Calculated properties

CrSe2 (chromium diselenide), free-standing 2D crystal by DFT (PBE) (remark: not the ground state) -> formation energy -0.44 eV/atom
Ba2F8FeMn (P21/m) by PBE+U -> largest spin moment on one atom 4.660 μB